With DFT (PBEsol), we obtain for K7Ag5Sb4O16 in P2 a volume of 15.3 Å³ per atom. Calculations on VSn2S6 in C2/m with DFT-LDA yield a density of states within about 0.2 eV of the Fermi level of 0.486 states/eV per atom, a spin polarisation near the Fermi level of 74.75 % and a largest spin moment on one atom of 0.910 μB. Calculations on AuFeIBr3 in P1 with HSE06+D3 yield a largest spin moment on one atom of 3.893 μB. With HSE06 hybrid DFT, we obtain for Hf3B4 in Immm a volume of 11.6 Å³ per atom. With r2SCAN meta-GGA, we obtain for NaLi2MoO4 in P-42c a density of 3.305 g/cm³, a mean distance to the nearest neighbour of 1.932 Å, a lattice constant a of 4.843 Å and a lattice constant c of 8.431 Å. With BLYP+D3, we obtain for BaAl2PbO6 in R-3 (remark: doubtful: it includes the strain energy of another functional's geometry) an energy of formation of -2.51 eV per atom. Calculations on Cs2NaP in P6_3/mmc with HSE06 hybrid DFT (remark: doubtful: it relaxed to a cell whose proportions differ from the given one's by over 8%) yield a calculated band gap of 0.60 eV. Calculations on RhCo2Ir2Al5 in P4/mmm with HSE06 hybrid DFT (remark: doubtful) yield a shear modulus (Hill average) of 126.2 GPa, a Young's modulus (Hill average) of 310.2 GPa, an elastic constant C11 of 363.4 GPa, an elastic constant C12 of 103.2 GPa, an elastic constant C13 of 121.2 GPa and an elastic constant C33 of 302.3 GPa. With DFT (PBEsol), we obtain for Ti2MoGe6 in C222 ((001) plane strained biaxially by -1%) a volume of 14.9 Å³ per atom. With r2SCAN meta-GGA, we obtain for HfZrCuNiSn4 in Pmm2 an energy of formation of -0.30 eV per atom. Calculations on Ba2Bi2O5 in Ima2 ((001) plane strained biaxially by -4.5%) with HSE06 hybrid DFT yield a calculated smallest direct gap of 2.249 eV, an energy relative to the unstrained cell of 37.06 meV/atom and a mean in-plane stress, positive in tension of -6.926 GPa. Calculations on Ni2AuSn in Amm2 with SCAN yield a density of states within about 0.2 eV of the Fermi level of 0.664 states/eV per atom. With HSE06+D3, we obtain for SiH3Br in Cmc2_1 a mean electron mass of 0.65 electron masses. With DFT (PBEsol), we obtain for TiMn2Al in P4/mmm a volume of 12.7 Å³ per atom. With r2SCAN meta-GGA, we obtain for KCu2PO4 in I-42m a mean electron mass of 0.45 electron masses. Calculations on C14H4I6N4 in P-1 with rVV10 yield a volume of 18.5 Å³ per atom. With r2SCAN meta-GGA, we obtain for Ca2Ag2CuNi7 in Pm an energy of formation of -0.01 eV per atom. Calculations on Zr3Pd4Sb4 in I-42m with PET-MAD-S 1.6 (machine-learned potential) yield a shear modulus (Hill average) of 38.13 GPa, a Young's modulus (Hill average) of 101.6 GPa, an elastic constant C11 of 141.1 GPa, an elastic constant C12 of 85.01 GPa, an elastic constant C13 of 80.29 GPa and an elastic constant C33 of 138.7 GPa. Calculations on CaCrMoO6 in Cm with r2SCAN meta-GGA yield a density of states within about 0.2 eV of the Fermi level of 0.340 states/eV per atom, a spin polarisation near the Fermi level of 100 % and a largest spin moment on one atom of 1.663 μB. Calculations on RuCu in Pm-3m with r2SCAN meta-GGA yield a density of states within about 0.2 eV of the Fermi level of 1.277 states/eV per atom and a mean Fermi velocity of 3.744 10⁵ m/s. Calculations on WAs2 in C2/m with TM yield a reflectance at 589 nm of 47.20 %, a refractive index at 589 nm of 4.263, an extinction coefficient at 589 nm of 2.143, a refractive index at 193 nm of 1.817 and an extinction coefficient at 193 nm of 2.989. Calculations on IrNiZn6 in Pmm2 with DFT (PBEsol) yield a bulk modulus of 147 GPa. Calculations on LuOs2Ge2 in I4/mmm with MACE-MPA-0 (machine-learned potential) yield a lowest optical phonon at the zone centre (negative if imaginary) of 45.76 cm⁻¹. With DFT (PBEsol), we obtain for HgMg2Te3 in Imm2 a hole mass (harmonic mean over directions) of 0.291 m_e, a shear modulus (Hill average) of 12.24 GPa, a Young's modulus (Hill average) of 33.15 GPa, a Poisson's ratio (Hill average) of 0.354 and a longitudinal speed of sound in a polycrystal of 3.236 km/s.